Computed values

With HISS, we obtain for Ta on Hf's site next to interstitial H in HfZrO4 in Pc (net spin 0 μB at charge -2 and 1 μB at charge -3) (remark: such barriers missed their lab check, and real ones can be far lower) a classical barrier for electron capture at charge state -2 (configuration-coordinate diagram) of 0.01 eV and a Marcus activation energy for electron capture by the defect in charge state -2 of 0.01 eV. With r2SCAN-D4//ωB97X-D3(BJ), we obtain for the gas-phase dissociation W(CO)4(thf) → W(CO)3(thf) + CO (thf: tetrahydrofuran) (remark: not checked against measurements) a D_0 of 2.10 eV.